First-principles data

Task: estimate the r2SCAN meta-GGA result for YZr5N6 (C2/m).
Answer: density 7.02 g/cm³, energy above competing phases 24 meV/atom, cohesive energy 7.04 eV/atom and states at Fermi level 0.30 per eV per atom

Task: estimate the r2SCAN meta-GGA result for FeGaGe (Fmmm).
Answer: density 7.52 g/cm³, energy above competing phases 111 meV/atom, cohesive energy 3.76 eV/atom and states at Fermi level 0.36 per eV per atom

Task: estimate the r2SCAN meta-GGA result for Ga₂₇As₂₆N (P1).
Answer: density 5.33 g/cm³, energy above competing phases 28 meV/atom and cohesive energy 3.32 eV/atom

Task: estimate the r2SCAN meta-GGA result for Sc₂FeSi₂ (C2/m).
Answer: density 4.08 g/cm³, energy above competing phases -6 meV/atom and states at Fermi level 0.39 per eV per atom

Task: estimate the r2SCAN+rVV10 result for Sr₃B₂N₄ (Pm3̄m).
Answer: density 3.85 g/cm³, energy above competing phases 9 meV/atom and cohesive energy 5.50 eV/atom
Experiment gives Sr3B2N4 (α, cubic, Im-3m) a density of 3.8 g/cm³ (calculated from X-ray cell).

Task: estimate the r2SCAN meta-GGA result for NaLa₄Te₅ (Immm).
Answer: density 5.90 g/cm³, energy above competing phases -6 meV/atom, cohesive energy 4.59 eV/atom and states at Fermi level 0.45 per eV per atom

Q: What does r2SCAN meta-GGA give for Ba₂Pd (Pnma)?
A: The density is 5.56 g/cm³, the energy above competing phases is 81 meV/atom, the cohesive energy is 3.10 eV/atom and the states at Fermi level is 0.77 per eV per atom.

Q: What does r2SCAN+rVV10 give for Cs₃Bi₂I₆Cl₃ (P3̄m1)?
A: The density is 4.80 g/cm³, the energy above competing phases is 14 meV/atom and the cohesive energy is 2.76 eV/atom.